ordered TiSi₀.₅Ge₀.₅ in Pmmm, (100)-plane biaxial strain: +2.4% / DFT-r2SCAN / mean density of states in a window of roughly ±0.2 eV centred on EF: 0.568 states/eV per atom / strain energy per atom: 10.89 meV per atom / average in-plane stress (tensile positive): 4.452 GPa
VSeTe, 2D form / PW91 / maximum atom-resolved spin moment: 0.890 μ_B